{"compound": "MgAg₂Cu", "space_group": "#119", "system": "neutral silver antisite on the magnesium site, supercell of 36 atoms", "method": "r²SCAN+SOC", "density of states N(E) averaged over approximately EF ± 0.4 eV [states/eV per atom]": 0.278}
{"compound": "Co₇Pd₃", "space_group": "#187", "system": "iron substituting for cobalt (site 3 of 4), x_Fe = 4.76%", "method": "r²SCAN+rVV10", "density of states N(E) averaged over approximately EF ± 0.4 eV [states/eV per atom]": 0.841, "spin polarisation near the Fermi level [%]": -68.20, "total magnetization of the cell [μB]": 42.91, "largest on-site spin moment [μB]": 3.209}
{"compound": "Mg2Mo4Ni5Rh", "space_group": "I4/mmm", "method": "r²SCAN", "density of states N(E) averaged over approximately EF ± 0.4 eV [states/eV per atom]": 0.730, "formation energy referenced to the P4/mmm phases of MgMo₂Rh₃ and MgMo₂Ni₃ [meV per atom]": 9.363}
{"compound": "Zr₃Ir₄", "space_group": "#148", "system": "gold substituting for iridium (14-fold site), substitution level 1/16", "method": "PBEsol", "density of states N(E) averaged over approximately EF ± 0.4 eV [states/eV per atom]": 0.581}
{"compound": "Ti₃GeN", "space_group": "#63", "system": "neutral titanium-site vacancy (14-fold site), supercell of 30 atoms", "method": "PBEsol", "density of states N(E) averaged over approximately EF ± 0.4 eV [states/eV per atom]": 0.561}
{"compound": "MgCo", "space_group": "#227", "system": "manganese substituting for cobalt (site 1 of 2), substitution level 1/12", "method": "PBEsol", "remark": "doubtful", "density of states N(E) averaged over approximately EF ± 0.4 eV [states/eV per atom]": 0.980, "spin polarisation near the Fermi level [%]": 14.81, "total magnetization of the cell [μB]": 0.381, "largest on-site spin moment [μB]": 2.313}
{"compound": "CaScHf2N4", "space_group": "Imma", "system": "neutral N vacancy (next to 2 Ca, 3 Hf and 1 Sc), 32-atom cell", "method": "HSE12s", "density of states N(E) averaged over approximately EF ± 0.4 eV [states/eV per atom]": 0.166}
{"compound": "Mn5Si3-type Y₅Si₃", "system": "barium substituting for yttrium (15-fold site), substitution level 1/20", "method": "r²SCAN", "density of states N(E) averaged over approximately EF ± 0.4 eV [states/eV per atom]": 0.586}
{"compound": "ordered Hf₀.₂₅Zr₀.₅Ti₀.₂₅N", "space_group": "#156", "system": "ruthenium substituting for zirconium (site 2 of 2), substitution level 1/8", "method": "HSE06", "density of states N(E) averaged over approximately EF ± 0.4 eV [states/eV per atom]": 0.200}
{"compound": "Ni5InP", "space_group": "P4/mmm", "method": "SOGGA", "density of states N(E) averaged over approximately EF ± 0.4 eV [states/eV per atom]": 0.415}
{"compound": "ZrGaSe", "space_group": "P4/nmm", "system": "neutral Ga-on-Zr antisite, 24-atom cell", "method": "PBEsol", "density of states N(E) averaged over approximately EF ± 0.4 eV [states/eV per atom]": 0.481}
{"compound": "dinickel germanide (Ni₂Ge)", "space_group": "#194", "system": "chromium substituting for germanium, x_Cr = 16.7%", "method": "r²SCAN", "density of states N(E) averaged over approximately EF ± 0.4 eV [states/eV per atom]": 0.656, "spin polarisation near the Fermi level [%]": 13.88, "total magnetization of the cell [μB]": 3.893, "largest on-site spin moment [μB]": 2.968}
{"compound": "BaHfAs₂", "space_group": "#166", "system": "neutral hafnium antisite on the barium site, supercell of 28 atoms", "method": "OFR2", "density of states N(E) averaged over approximately EF ± 0.4 eV [states/eV per atom]": 0.269}
{"compound": "Mg3YCu3", "space_group": "P63/m", "method": "HISS", "density of states N(E) averaged over approximately EF ± 0.4 eV [states/eV per atom]": 0.361}
{"compound": "HfCo₂NiSi₅", "space_group": "#156", "method": "MS0", "density of states N(E) averaged over approximately EF ± 0.4 eV [states/eV per atom]": 0.354}
{"compound": "Ti₂Ni₃Si₄", "space_group": "#164", "method": "HISS", "density of states N(E) averaged over approximately EF ± 0.4 eV [states/eV per atom]": 0.287}
{"compound": "A15 Nb₃Si", "space_group": "#223", "system": "platinum substituting for silicon, substitution level 1/8", "method": "r²SCAN", "density of states N(E) averaged over approximately EF ± 0.4 eV [states/eV per atom]": 0.931}
{"compound": "Mg₂Au₃Ag₂Hg₂", "space_group": "#8", "method": "r²SCAN-L", "density of states N(E) averaged over approximately EF ± 0.4 eV [states/eV per atom]": 0.261}
{"compound": "Ag₄GeSb₃Te₈", "space_group": "#166", "method": "HSE06", "density of states N(E) averaged over approximately EF ± 0.4 eV [states/eV per atom]": 0.224}
{"compound": "Ti₂CoNiGe₂", "space_group": "#26", "method": "r²SCAN-L", "density of states N(E) averaged over approximately EF ± 0.4 eV [states/eV per atom]": 0.729}
{"compound": "TiAu₂", "space_group": "#139", "system": "lead substituting for gold, substitution level 1/18", "method": "r²SCAN", "density of states N(E) averaged over approximately EF ± 0.4 eV [states/eV per atom]": 0.590, "spin polarisation near the Fermi level [%]": 50.02, "total magnetization of the cell [μB]": 6.782, "largest on-site spin moment [μB]": 0.863}
{"compound": "Pt₇ZnSi₂", "space_group": "#139", "system": "nickel substituting for platinum (11-fold site), substitution level 1/21", "method": "PBEsol", "remark": "doubtful: it relaxed to a cell whose proportions differ from the given one's by over 8%", "density of states N(E) averaged over approximately EF ± 0.4 eV [states/eV per atom]": 0.432}
{"compound": "MgFe₆Ge₄", "space_group": "#166", "method": "PBEsol", "density of states N(E) averaged over approximately EF ± 0.4 eV [states/eV per atom]": 0.887, "spin polarisation near the Fermi level [%]": -47.26, "G_VRH [GPa]": 62.32, "modulus of elasticity (Hill average) [GPa]": 163.9, "C11 [GPa]": 265.2, "C12 [GPa]": 112.5}
{"compound": "Mn6Co5Ga", "space_group": "Cmmm", "method": "HSE06", "density of states N(E) averaged over approximately EF ± 0.4 eV [states/eV per atom]": 0.387, "spin polarisation near the Fermi level [%]": -34.65, "largest on-site spin moment [μB]": 3.621}